Simulation summary

| Formula | Theory | Remark | Result |
|---|---|---|---|
| non-crystalline silicon strontium oxide (Si₀.₈₆Sr₀.₁₄O₁.₈₆) | r²SCAN+rVV10 | a learned potential made the glass | density ρ 2.669 g/cc; Young modulus 66.7 GPa; average coordination number of the cations 4.34; mean bond distance 1.831 Å; energy of formation ΔEf -3.03 eV atom⁻¹ |
| non-crystalline Zr-N (37 at.% N, balance Zr) | r²SCAN | a learned potential made the glass | density ρ 6.502 g/cc; mean coordination number (MCN) 10.2; mean bond distance 2.823 Å; energy of formation ΔEf -1.20 eV atom⁻¹ |
| non-crystalline aluminum scandium hafnium oxide (Sc/(Al+Sc+Hf) = 0.34, Hf/(Al+Sc+Hf) = 0.08) | r²SCAN with HSE06's shift | a learned potential made the glass | calculated E_Tauc 5.78 eV; refractive index at 633 nm 1.857 |
| non-crystalline silicon aluminum oxide (Al/(Si+Al) = 0.28) | a learned potential | - | density ρ 2.312 g/cc; number density 69.22 atoms/nm³; average coordination number of the cations 4.042 |
| amorphous Al50Mg26Si24 oxide | r²SCAN | a learned potential made the glass | per-atom formation energy -3.018 eV atom⁻¹ |
| non-crystalline aluminum strontium oxide (Al₀.₉₂Sr₀.₀₈O₁.₄₆) | r²SCAN with HSE06's shift | a learned potential made the glass | calculated E_Tauc 5.38 eV; refractive index at 633 nm 1.676 |
| non-crystalline boron silicon phosphorus oxide (Si/(B+Si+P) = 0.32, P/(B+Si+P) = 0.23) | r²SCAN | a learned potential made the glass | static relative permittivity 3.85 |
| non-crystalline niobium titanium germanium silicon oxide (Ti/(Nb+Ti+Ge+Si) = 0.28, Ge/(Nb+Ti+Ge+Si) = 0.18, Si/(Nb+Ti+Ge+Si) = 0.09) | r²SCAN with HSE06's shift | a learned potential made the glass | calculated E_Tauc 4.18 eV; refractive index at 633 nm 2.096 |
| non-crystalline lanthanum aluminum silicon oxide (Al/(La+Al+Si) = 0.22, Si/(La+Al+Si) = 0.13) | r²SCAN | a learned potential made the glass | per-atom formation energy -3.478 eV atom⁻¹ |
| amorphous Si39Al31B20Na10 oxide | r²SCAN with HSE06's shift | a learned potential made the glass | calculated E_Tauc 6.69 eV; refractive index at 633 nm 1.490 |
| amorphous Al50Si50 oxide | r²SCAN+rVV10 | a learned potential made the glass | density ρ 2.562 g/cc; Young modulus 86.5 GPa; average coordination number of the cations 4.17; mean bond distance 1.713 Å; energy of formation ΔEf -3.04 eV atom⁻¹ |
| amorphous La52Al48 oxynitride with 29% N | r²SCAN | a learned potential made the glass | static relative permittivity 19.7 |
| non-crystalline HfYLaON (28.4 at.% Hf, 6.7 at.% Y, 2.2 at.% La, 47.6 at.% O and 15 at.% N) | r²SCAN+rVV10 | a learned potential made the glass | density ρ 8.586 g/cc; Young modulus 135 GPa; average coordination number of the cations 6.06; mean bond distance 2.183 Å; energy of formation ΔEf -3.23 eV atom⁻¹ |
| non-crystalline titanium niobium oxide (Nb/(Ti+Nb) = 0.28) | r²SCAN+rVV10 | a learned potential made the glass | density ρ 4.088 g/cc; Young modulus 102 GPa; average coordination number of the cations 5.58; mean bond distance 1.941 Å; energy of formation ΔEf -3.14 eV atom⁻¹ |
| non-crystalline Te-Sb-Ge (20 at.% Sb and 18 at.% Ge, balance Te) | r²SCAN+rVV10 | a learned potential made the glass | density ρ 5.685 g/cc; Young modulus 21.9 GPa; mean coordination number (MCN) 2.76; mean bond distance 2.808 Å; energy of formation ΔEf 0.0267 eV atom⁻¹ |
| non-crystalline tantalum hafnium zirconium titanium oxide (Hf/(Ta+Hf+Zr+Ti) = 0.1, Zr/(Ta+Hf+Zr+Ti) = 0.08, Ti/(Ta+Hf+Zr+Ti) = 0.07) | r²SCAN+rVV10 | a learned potential made the glass | density ρ 7.363 g/cc; Young modulus 91.4 GPa; average coordination number of the cations 5.73; mean bond distance 1.988 Å; energy of formation ΔEf -3.15 eV atom⁻¹ |